| formula | space group | case | theory | fractional four-phonon scattering rate Γ_4/Γ_tot of heat-carrying phonons at room temperature from the HSE06 Boltzmann transport equation (BTE) [%] | Λ at κ_cum/κ_L = 0.5 (HSE06 phonon BTE, 300 K) [nm] |
|---|---|---|---|---|---|
| tetragonal O9SrV4 | No. 85 | temperature: 300 | HSE06 hybrid DFT | 6.5 | 48.0 |